1. NaTaN2 [R-3m]: DFT (LDA) (remark: doubtful: it includes the strain energy of another functional's geometry) formation energy from the elements -1.20 eV atom⁻¹
2. PdNi2Sn4 [R-3m]: BLYP (remark: doubtful: it includes the strain energy of another functional's geometry) formation energy from the elements -0.01 eV atom⁻¹
3. Mo₃Ge₂Sn [P3m1]: mBEEF (remark: doubtful: it includes the strain energy of another functional's geometry) formation energy from the elements 0.63 eV atom⁻¹
4. Y₂GaAg intermetallic [Fm3̄m]: WC formation energy from the elements -0.52 eV atom⁻¹